## InAlO3 in R32, +2.25% [0001] uniaxial strain
r2SCAN results
electron effective mass: 0.29 m_e